Calculated properties

We ran HSE06 on Ti$_{4}$Cr$_{4}$C$_{3}$N [#107] and found that its calculated electronic band gap is 0.00 eV.